Simulation summary

Formula & Functional & Remark & Result \\
\hline
amorphous (SiO$_2$)$_{0.538}$(Al$_2$O$_3$)$_{0.17}$(SrO)$_{0.292}$ & r2SCAN+rVV10 & a learned potential made the glass & mass density (ρ) 3.161 g/cm3; Young's modulus E 75.997 GPa; average cation coordination number 4.791; average bond length 2.029 Å; energy of formation from the elements -3.175 eV per atom \\
melt-quenched amorphous HfGeOx (Hf:Ge = 92:8) & r2SCAN with HSE06's shift & a learned potential made the glass & calculated Tauc gap energy E$_T$ 5.421 eV; real part of the refractive index at 633 nm 2.079 \\